DFT results

rev-vdW-DF2 run on SiHCl2 on Si-terminated tetragonal MoSi2(112) with 16.9 preadsorbed Si atoms/nm², A = 1.24 nm² (remark: the surface itself rearranges; the layer rearranges into a lower form than its reference; the layer has a lower arrangement that the search missed) finished: shortest bond from adsorbate Si to surface Si = 2.35 Å, longest Cl-Si bond length within the adsorbate = 2.09 Å, Si-H bond length within the adsorbate = 1.49 Å
transition-state theory on ωB97M-V//r2SCAN+rVV10 run on a-Si3N4 with 4.3 NH2/nm² and 4.3 NH/nm², reaction CF3C2H4SH → C3H4F3S* + H* (by S-H scission, opening one of the surface's Si-N bonds), 1.16 nm² slab cell, gas phase at 10 Pa (remark: r2SCAN+rVV10 missed its lab check on sticking probabilities; its edge-sharing tetrahedra may be unusually reactive; one patch of a glass that a learned potential made; the product can fall back, so it assumes a further step that takes 1 s; the slab has a lower form; with estimated vibrations) finished: log10 of the net rate per site in s⁻¹, ignoring competing reactions (150 °C) = -9.6, log10 of the net rate per site in s⁻¹, ignoring competing reactions (250 °C) = -10.6, log10 of the net rate per site in s⁻¹, ignoring competing reactions (350 °C) = -11.3, log10 of the net rate per site in s⁻¹, ignoring competing reactions (450 °C) = -11.8
r2SCAN+rVV10 run on stepped 4H-SiC(0001) surface with bilayer steps, H-terminated except at the reaction site, reaction BH3(g) → BH2* + H* (dissociative adsorption) at two neighbouring atoms of a step's edge (bare C and bare C), surface supercell of 2.62 nm² (remark: not checked against measurements) finished: adsorption energy before reaction (negative if bound) = -0.81 eV, reaction energy (from the separated reactants to the product) = -4.36 eV
r2SCAN-D4//ωB97X-D3(BJ) run on the gas-phase dissociative ionization e⁻ + WO(NH2) → WO + NH2⁺ + 2 e⁻ (remark: not checked against measurements; a ground state's spin is unsure) finished: thermochemical threshold energy at 0 K = 15.33 eV
RPBE//rev-vdW-DF2 run on adsorbed cyclo-CH(Si)CHCHCHCH on the Si-terminated (210) surface of TiSi (indexed with b < c < a) (remark: the same calculation in rev-vdW-DF2 missed its lab check) finished: formation energy (against SiH4(g), CH4(g) and H2(g)) = 6.95 eV
PBE0-D3(BJ)//ωB97X-D3(BJ) run on the gas-phase dissociative electron attachment e⁻ + InMe2(NHtBu) → InMe(NHtBu) + CH3⁻ (remark: not checked against measurements) finished: thermochemical threshold energy at 0 K = 2.70 eV
DLPNO-CCSD(T)/CBS//B3LYP-D4 plus ωB97M-V/SMD solvation run on HF-induced Si–Si bond scission in the silicon model cluster Si(SiH3)2(OH)–SiH3 in the aqueous phase, no further explicit waters, etchant at 1 mol/L, direct path with no adduct (remark: this method missed its lab check) finished: Gibbs energy of the reactant complex relative to the separated reactants (25 °C) = 6.8 kJ/mol, Gibbs energy of the transition state relative to the separated reactants (Si-F forms, Si-Si breaks and H transfer, 25 °C) = 177.0 kJ/mol, Gibbs energy of the product complex relative to the separated reactants (25 °C) = -98.9 kJ/mol
HSE06 run on zincblende BN, V_B-V_N complex, charge +1, spin 1/2, about Cs symmetry, nucleus: N with 3 B at 1.52 Å, with the most spin finished: principal ¹⁴N hyperfine value (smallest in size) = 22.0 MHz, principal ¹⁴N hyperfine value (middle in size) = 22.2 MHz, principal ¹⁴N hyperfine value (largest in size) = 124 MHz, core-polarization part of the isotropic ¹⁴N hyperfine coupling = -33.6 MHz
LDA on r2SCAN+rVV10 geometries run on m-Hf0.5Zr0.5O2 (111) slab in vacuum (P21/c, 5 cation layers), Hf and Zr on alternate atomic planes, top and bottom surfaces each with 4 × (2 F in place of one O) per 49 Å² cell (remark: not checked against measurements) finished: surface energy (mean of both faces, relative to the crystal and free HF and H2O at 0 K) = -0.8 J/m², energy relative to the bulk monoclinic (P21/c) phase and free HF and H2O at 0 K = -255.8 meV per cation, energy change from the bare film (per O replaced by 2 F, taking up HF and giving off H2O, negative if favorable) = -1.846 eV, magnitude of the difference between its faces' vacuum levels = 0.18 eV
HSE06 on r2SCAN+rVV10 geometries run on perovskite SrTiO3 with 1 Al for Ti and 1 Ta for Ti in 8 formula units, lowest arrangement found, stress-free, space group Pm (remark: not checked against measurements) finished: calculated band gap = 3.4 eV
PBEsol on r2SCAN geometries run on N1 Ta2 (space group P-31m, trigonal), Si_Ta defect (remark: not checked against measurements) finished: solution energy (against bulk Si and bulk Ta) = 2.78 eV
r2SCAN run on a-In–Ga–Zn–O with cation ratio In:Ga:Zn = 3:1:2, O atom (bonded to 1 In, 1 Ga and 1 Zn; 3.67 Å from the defect) at an O vacancy (charge 0; the missing O was bonded to 2 In and 1 Ga; nearest metals In at 1.5 Å, In at 1.6 Å, Ga at 2.9 Å, Ga at 3.1 Å and In at 3.4 Å) (remark: not checked against measurements; a learned potential made the glass; it may ionize in a larger cell; includes a lasting rearrangement of the glass; with the core hole its sign may differ) finished: initial-state O 1s binding-energy shift (relative to its element's mean in the defect-free film) = -0.31 eV, initial-state O 1s binding-energy shift (relative to the same atom without the defect) = -0.11 eV
LDA run on Hf0.5Zr0.5O2, tetragonal, S.G. P42/nmc, cation sites 3.12% Ge and 3.12% Ti, zero stress, one Hf15Zr15GeTiO64 special quasirandom structure (SQS) (remark: the same calculation in r2SCAN+rVV10 missed its lab check; the cell is held, and may deform if free) finished: mean static permittivity (at fixed strain) = 42.7, lowest principal static permittivity (at fixed strain) = 21.0, middle principal static permittivity (at fixed strain) = 51.1, highest principal static permittivity (at fixed strain) = 56.1
r2SCAN-D4//ωB97X-D3(BJ) run on gas-phase dissociative ionization e⁻ + HfCl2(NEt2) → HfCl2 + NEt2⁺ (rearranged) + 2 e⁻ (remark: not checked against measurements) finished: thermochemical threshold energy at 0 K = 9.38 eV
rev-vdW-DF2 run on Mo(C6H6) adsorbed on Mo(111) finished: net Bader charge on the adsorbate = -0.08 e, work function change on adsorption (one adsorbate per 1.2 nm²) = -0.54 eV, highest harmonic wavenumber of the adsorbate = 3105 cm-1
r2SCAN ΔSCF on r2SCAN+rVV10 geometries run on bare Rh(111) slab, Cl atom (in Cl5W; bonded to W, and to Rh of the surface; one of 3 alike) of reacted WCl6 (split into Cl5W (on Rh) and Cl (on Rh)), adsorbate coverage of 1.01 per nm² (remark: not checked against measurements; other products may be lower) finished: core-level Cl 2p3/2 binding-energy shift (relative to Cl bonded to W in gaseous WCl6, after adding the adsorbate-free surface's work function) = -2.01 eV, initial-state part of the Cl 2p3/2 shift (relative to Cl bonded to W in gaseous WCl6, after adding the adsorbate-free surface's work function) = 0.29 eV, final-state (screening) part of the Cl 2p3/2 shift (relative to Cl bonded to W in gaseous WCl6, after adding the adsorbate-free surface's work function) = -2.30 eV
PBEsol on rescaled r2SCAN geometries run on Ir (space group Fm-3m), H trapped at a vacancy (remark: not checked against measurements) finished: log10 of the vacancies per host atom needed to trap half of the H (100 °C) = -12.3, log10 of the vacancies per host atom needed to trap half of the H (400 °C) = -6.9, log10 of the vacancies per host atom needed to trap half of the H (800 °C) = -4.4
PBEsol ΔSCF on r2SCAN+rVV10 geometries run on amorphous HfO2 surface with OH at an areal density of 6.7 nm⁻², surface Hf atom (bonded to 6 O, and to F of the adsorbate; 3.3 Å below the adsorbate-free surface's top heavy atom) beside intact adsorbed CHF3, adsorbate coverage of 0.84 per nm² (remark: its lab check passed, but had no case like this; one small patch, and a learned potential made the glass; less sure for a transition metal in a compound) finished: core-level Hf 4f7/2 binding-energy shift (relative to the substrate's own line) = 0.29 eV
HSE06 on r2SCAN geometries run on a-In–Ga–Zn–O with cation ratio In:Ga:Zn = 2:1:3, O atom (bonded to 2 In, 1 Ga and 1 Zn; 3.73 Å from the defect) at interstitial H (charge -1; as a hydroxyl; nearest metals Zn at 2.5 Å, Zn at 2.6 Å, In at 2.7 Å, In at 2.9 Å and Zn at 2.9 Å) (remark: such values missed their lab check; a learned potential made the glass; it may ionize in a larger cell; metals trap two of the electrons, and in HSE06 such forms are almost never as stable as charge +1) finished: quadrupole coupling C_Q of ¹⁷O = -3.16 MHz
r2SCAN+rVV10//rev-vdW-DF2 run on the reaction SiClOCH(CH2N(CH3)2)(CH3)* → SiOCH(CH2N(CH3)2)(CH3)* + Cl* on Si-terminated NiSi2(111) (remark: the same calculation in rev-vdW-DF2 missed its lab check) finished: activation barrier from the adsorbed reactant = 0.34 eV
r2SCAN run on H interstitial defect in amorphous InGaZnO4, model 4 (168 atoms/cell), Fermi level at E_C, reservoir ½H2 (remark: a learned potential made the glass; the activation energy is too high, to judge by measurements) finished: lowest formation energy plus long-range migration barrier (charge +1) = 0.20 eV
transition-state theory on HSE06-D3(BJ)//r2SCAN+rVV10 run on hydroxylated monoclinic ZrO2(-111), with 4.5 bridging OH per nm², reaction [C4H10O3P]H* + Hf(NMe2)4 → [C4H10O3P]Hf(NMe2)3* + HNMe2 (Hf(NMe2)4 = tetrakis(dimethylamido)hafnium) at a full inhibitor layer of butylphosphonic acid (bound by BuPO3H2 + OH* → PC4H10O3* + H2O; 4.5 per nm²), less one molecule per cell,, 1.33 nm² cell, gas at 10 Pa (remark: not checked against measurements; from a constrained structure, not a true saddle; the reference layer relaxed to a lower form; the top may be a constrained point on the way into the layer; with estimated vibrations) finished: Arrhenius activation energy of the reaction from the adsorbed state (250 °C) = 0.15 eV, log10 of the rate constant of the reaction from the adsorbed state in s⁻¹ (250 °C) = 5.6, log10 of the reaction probability per collision (250 °C) = -5.9
r2SCAN + a Boltzmann size-effect model run on L12 PtCu3, (110) single crystal, transport along [001], fully diffuse surface scattering (p = 0) (remark: not checked against measurements; its bulk resistivity comes from a calculation that missed its lab check) finished: square-wire resistivity at 295 K (5 nm wide) = 17.2 μΩ cm, square-wire resistivity at 295 K (10 nm wide) = 10.5 μΩ cm, square-wire resistivity at 295 K (20 nm wide) = 6.88 μΩ cm
HSE06 on r2SCAN geometries run on a-In–Ga–Zn–O with cation ratio In:Ga:Zn = 1:1:2, In atom (neighbours O at 2.10, 2.11, 2.12, 2.14 and 2.36 Å; nearest metal Ga at 3.22 Å; 4.22 Å from the defect) at an O vacancy holding one H (charge 0; as H on metal; the missing O was bonded to 1 In, 1 Ga and 2 Zn; nearest metals In at 2.0 Å, In at 2.0 Å, Zn at 2.1 Å, Ga at 2.6 Å and Zn at 3.3 Å) (remark: a learned potential made the glass; it may ionize in a larger cell; this form is never the stable one in HSE06) finished: net s spin on the atom (in its PAW sphere) = 0.006 electrons, net p spin on the atom (in its PAW sphere) = 0.002 electrons, net d spin on the atom (in its PAW sphere) = 0.000 electrons